The (10-10) facet of AlCu2 (P-3m1, trigonal) (10.7 Å film) was studied in LDA, where its work function Φ equals 4.68 eV.